DFT results

Sr4Nd4Ga3AlO16 (P1) was studied in rev-vdW-DF2 (remark: 4f moments left out), where its magnetic moment per atom equals 0.00 Bohr magnetons per atom.
Within DFT-r2SCAN, NaAg3Th2O6 (C2/m) is found to have a formation energy per atom of -2.25 eV/atom.
Ti2TcFe(101) (P4/mmm) was studied in DFT-r2SCAN, where its electron work function equals 4.04 eV.
Within DFT-r2SCAN, the (110) surface of Mg8Ni5O16 (Pmmm) is found to have a surface energy σ of 1.14 J m⁻².
CaY4AgAlBi (P4/mbm) was studied in DFT-r2SCAN, where its magnetic moment per atom equals 0.00 Bohr magnetons per atom.
KHfAsSe (R3m) was studied in DFT-r2SCAN, where its G equals 33 GPa and its modulus of elasticity equals 80 GPa.
rock-salt SnTe (Fm-3m) was studied in rev-vdW-DF2, where its formation energy per atom equals -0.31 eV/atom. In the lab, it shows a formation enthalpy of -60.7 kJ/mol, or -0.315 eV/atom (298 K).
Within r2SCAN+rVV10, B2TeF6 (P3_1) is found to have a calculated electronic band gap of 2.19 eV.
Within DFT-r2SCAN, InNbO4 (P2/c) is found to have a calculated electronic band gap of 3.77 eV.
GdY7Si8O28 (P1) was studied in DFT-HSE06, where its calculated electronic band gap equals 7.05 eV.
Within r2SCAN+rVV10, SnGe3(SeO3)8 (R-3) is found to have a density of 4.65 g/cm3, an energy relative to competing phases of 0 meV per atom and a cohesive energy (E_coh) of 4.11 eV/atom.
NaSiBO4 (P2_1/c) was studied in DFT-r2SCAN, where its density equals 2.84 g/cm3 and its cohesive energy (E_coh) equals 6.02 eV/atom.
Within DFT-r2SCAN, Ce3Co11B4 (P6/mmm) is found to have a density of 8.61 g/cm3, an energy relative to competing phases of 14 meV per atom, a cohesive energy (E_coh) of 5.20 eV/atom and a N(EF) of 0.75 per eV per atom.
Mn(H2PO4)2 (C2/c) was studied in r2SCAN+U+rVV10, where its density equals 2.92 g/cm3 and its energy relative to competing phases equals 24 meV per atom.
Within DFT-r2SCAN, SrCaMgTeO6(001) (Pc) is found to have a surface energy σ of 1.40 J m⁻².
Within DFT-r2SCAN, paraelectric LiNbO3 (R-3c) is found to have a calculated electronic band gap of 2.97 eV. When LiNbO3 (R3c) is measured, the optical gap is 3.7 eV (298 K).
Ni(BF4)F (C2/c) was studied in r2SCAN+U+rVV10, where its mean atomic volume equals 11.7 Å^3/atom.
Within DFT-r2SCAN, Na2La4Ge2Te3 (P-3m1) is found to have a magnetic moment per atom of 0.00 Bohr magnetons per atom.
CsHf4O7N (Cm) was studied in DFT-r2SCAN, where its mean atomic volume equals 14.7 Å^3/atom.
KAlSi (P4/nmm) was studied in r2SCAN+rVV10, where its magnetic moment per atom equals 0.00 Bohr magnetons per atom.
Within r2SCAN+rVV10, InSe (P3m1) is found to have a density of 5.26 g/cm3, an energy relative to competing phases of 142 meV per atom and a cohesive energy (E_coh) of 3.19 eV/atom. Experiment gives InSe (rhombohedral, R3m) a density of 5.53 g/cm³.
The (10-12) surface of ScTiN2 (P63/mmc) was studied in DFT-r2SCAN, where its electron work function equals 3.98 eV.
Re5B6 (P63/mmc) was studied in DFT-r2SCAN, where its formation energy per atom equals -0.38 eV/atom.
Within DFT-HSE06, In2AlP3 (Imm2) is found to have a formation energy per atom of -0.46 eV/atom.
Ti5Pd2C4 (R-3m) was studied in DFT-r2SCAN, where its G equals 112 GPa and its modulus of elasticity equals 285 GPa.
γ-Ca2SiO4 (Pnma) was studied in DFT-HSE06, where its calculated electronic band gap equals 5.98 eV.
Within G0W0 from r2SCAN, Li6Nb5WOF35 (P1) is found to have a one-shot GW band gap of 7.70 eV.
K2BeS2 (Ibam) was studied in DFT-r2SCAN, where its formation energy per atom equals -1.34 eV/atom.
RuSi (Cmcm) was studied in r2SCAN+rVV10, where its density equals 8.25 g/cm3, its energy relative to competing phases equals 162 meV per atom, its cohesive energy (E_coh) equals 6.26 eV/atom and its N(EF) equals 0.20 per eV per atom. When RuSi (cubic) is measured, the density is 8.246 g/cm³.
Within DFT-r2SCAN, Cs4ZrTiAs4 (I-4) is found to have a calculated electronic band gap of 0.82 eV.
VSe2 (Pnnm) was studied in r2SCAN+rVV10, where its formation energy per atom equals -0.82 eV/atom.
K2ZrO3 (C2/m) was studied in DFT-r2SCAN, where its magnetic moment per atom equals 0.00 Bohr magnetons per atom.